Computed values

| crystal | space group | system | method | remark | net spin on all the Ca atoms [electrons] | net spin on all the O atoms [electrons] | net spin on all the Zr atoms [electrons] |
|---|---|---|---|---|---|---|---|
| monoclinic ZrO2 | P21/c | Ca on Zr's site next to a vacancy of O, charge +1, spin 1/2, on the O site with 3 Zr at a mean 2.09 Å, about C1 symmetry | DD-PBE0 on HSE06 geometries | this charge is never the stable one | 0.00 | 1.03 | -0.03 |